[r2SCAN on r2SCAN+rVV10 geometries] pristine tungsten (110) substrate, surface W atom (bonded to H and 10 W, and to Si of the adsorbate; level with the adsorbate-free surface's top heavy atom) beside reacted SiHMe3 (split into C3H9Si (on W) and H (on W)), coverage 0.88 × 10¹⁴ cm⁻² (remark: other products may be lower): Bader charge of W (ground state) = 0.19 e, Bader charge of W (with the core hole, counting its charge) = -0.44 e